Calculations on Mg2ZnCd2S2Te3 (Cm) with r2SCAN meta-GGA yield a mass density of 4.544 g/cm³, an average nearest-neighbour interatomic distance of 2.563 Å, a length of lattice vector a of 22.85 Å, a unit-cell parameter b of 4.322 Å, a c of 6.015 Å and a lattice parameter β (conventional cell) of 104.9 °.
Calculations on Ca3Zn3S5Se (No. 156) with r2SCAN meta-GGA yield a mass density of 3.021 g/cm³, an average nearest-neighbour interatomic distance of 2.455 Å, a length of lattice vector a of 4.107 Å, a c of 20.90 Å and a Ca-site bond length averaged over the 4 nearest neighbours of 2.669 Å.
With r2SCAN meta-GGA, we obtain for YInF4 (C2/c) a mass density of 4.201 g/cm³, an average nearest-neighbour interatomic distance of 2.210 Å, a length of lattice vector a of 13.64 Å, a unit-cell parameter b of 5.536 Å, a c of 6.121 Å and a lattice parameter β (conventional cell) of 107.0 °.
Calculations on K4Ca2Cd2Bi3Sb (No. 42) with HSE06 hybrid DFT yield a mass density of 4.603 g/cm³, an average nearest-neighbour interatomic distance of 3.299 Å, a length of lattice vector a of 10.10 Å, a unit-cell parameter b of 10.11 Å, a c of 17.11 Å and a Sb–neighbour distance averaged over the 4 closest atoms of 3.074 Å.
Calculations on ordered Na2Se0.5S0.5 (No. 123) with r2SCAN meta-GGA yield a mass density of 2.317 g/cm³, an average nearest-neighbour interatomic distance of 2.849 Å, a Se–neighbour distance averaged over the 8 closest atoms of 2.900 Å and a S–neighbour distance averaged over the 8 closest atoms of 2.839 Å.
Calculations on InAlAsP (Pmmn) with GGA-PBEsol yield a mass density of 5.306 g/cm³, an average nearest-neighbour interatomic distance of 2.567 Å, a length of lattice vector a of 3.734 Å, a unit-cell parameter b of 5.388 Å, a c of 7.706 Å and a P-site bond length averaged over the 7 nearest neighbours of 2.759 Å.
Calculations on CrAl2ScN (No. 123) with GGA-PBEsol yield a mass density of 4.022 g/cm³, an average nearest-neighbour interatomic distance of 2.175 Å, a length of lattice vector a of 4.235 Å, a c of 3.796 Å and an Al-site bond length averaged over the 2 nearest neighbours of 2.118 Å.
Calculations on Zr8AlGa (P4/m) with r2SCAN meta-GGA yield a mass density of 6.385 g/cm³, an average nearest-neighbour interatomic distance of 3.017 Å, a length of lattice vector a of 7.075 Å, a c of 4.295 Å and a Ga-site bond length averaged over the 12 nearest neighbours of 3.115 Å.
Calculations on Sn3C (No. 166) with GGA-PBEsol yield a mass density of 7.420 g/cm³, an average nearest-neighbour interatomic distance of 2.632 Å, a length of lattice vector a of 3.384 Å, a c of 24.93 Å and a mean first-shell distance ⟨R⟩ for the Sn site of 3.058 Å.
Calculations on AlIn3N2PAs (No. 8) with r2SCAN meta-GGA yield a mass density of 5.380 g/cm³, an average nearest-neighbour interatomic distance of 2.164 Å, a length of lattice vector a of 12.68 Å, a unit-cell parameter b of 3.772 Å, a c of 6.623 Å and a lattice parameter β (conventional cell) of 99.98 °.
Calculations on Y2InSc3O6 (No. 12) with r2SCAN meta-GGA yield a mass density of 4.463 g/cm³, an average nearest-neighbour interatomic distance of 2.086 Å, a length of lattice vector a of 6.063 Å, a unit-cell parameter b of 10.49 Å, a c of 6.448 Å and a lattice parameter β (conventional cell) of 108.3 °.
Calculations on ordered Mg0.5Zn0.5Te (No. 115) ((2,2) superlattice) with r2SCAN meta-GGA yield a mass density of 4.603 g/cm³, an average nearest-neighbour interatomic distance of 2.710 Å, a length of lattice vector a of 4.431 Å, a c of 12.67 Å, a Zn–neighbour distance averaged over the 4 closest atoms of 2.669 Å and a Mg–neighbour distance averaged over the 4 closest atoms of 2.780 Å.
Calculations on YHfAg4 (No. 65) with r2SCAN meta-GGA yield a mass density of 9.813 g/cm³, an average nearest-neighbour interatomic distance of 2.931 Å, a length of lattice vector a of 5.129 Å, a unit-cell parameter b of 9.009 Å, a c of 5.119 Å and a Hf-site bond length averaged over the 10 nearest neighbours of 2.975 Å.
Calculations on Nb5Mo3 (No. 123) with r2SCAN meta-GGA yield a mass density of 9.184 g/cm³, an average nearest-neighbour interatomic distance of 2.775 Å, a length of lattice vector a of 3.232 Å, a c of 13.02 Å and a mean first-shell distance ⟨R⟩ for the Nb site of 2.977 Å.
With HSE06 hybrid DFT, we obtain for Ag2ZnSiTe4 (I-42m) a mass density of 5.635 g/cm³, an average nearest-neighbour interatomic distance of 2.620 Å, a length of lattice vector a of 6.102 Å, a c of 12.97 Å and an Ag–neighbour distance averaged over the 4 closest atoms of 2.779 Å.
Calculations on HfFeS2 (No. 162) with r2SCAN meta-GGA (remark: not the ground state) yield a mass density of 7.594 g/cm³, an average nearest-neighbour interatomic distance of 2.529 Å, a length of lattice vector a of 6.002 Å, a c of 6.276 Å, a Hf–neighbour distance averaged over the 6 closest atoms of 2.549 Å and a Fe–neighbour distance averaged over the 6 closest atoms of 2.536 Å.